First-principles data

Compound	Symmetry	Method	Result
InSc2Mg	C2/m	DFT-PBEsol	N(E) within ~0.4 eV of E_F 0.868 states/eV per atom; Hill shear modulus 38.72 GPa; Young's modulus E in the Hill approximation 96.60 GPa; Poisson's ratio from the Hill-averaged bulk and shear moduli 0.247; polycrystalline longitudinal sound velocity 5.141 km s⁻¹; polycrystalline transverse sound velocity 2.978 km s⁻¹
Cu2Pt3Ca	P6/mmm	MS1	N(E) within ~0.4 eV of E_F 0.585 states/eV per atom